clean copper (111) surface, reaction Hf(MeCp)2Me2 → Hf(MeCp)2Me* + Me* (Hf(MeCp)2Me2 = dimethylbis(methylcyclopentadienyl)hafnium) at a full inhibitor layer of butanethiol (bound by BuSH → C4H9S* + ½ H2; 6.1 per nm²), 10 Pa gas pressure, 1.48 nm² cell | transition-state theory on rev-vdW-DF2//r²SCAN+rVV10 (remark: not checked against measurements; a higher saddle may lie on the way; a surface atom is drawn up, over an unknown barrier; from a constrained structure, not a true saddle; the top may be a constrained point on the way into the layer; with estimated vibrations) | Arrhenius activation energy E_a with the adsorbed state as initial state, T = 250 °C 3.43 eV | log10(k/s⁻¹) from the adsorbed state at 250 °C -20.9 | log10 of forward reaction events per site per second at 250 °C, disregarding the reverse reaction -32.0